DFT results

Crystal  Space group  Case  Method  Remark  E_form [eV]
MgGeTi2O6  R3  neutral O vacancy (3-fold site), 40-atom cell, from the pure elements  r2SCAN  doubtful: it includes the strain energy of another functional's geometry  4.99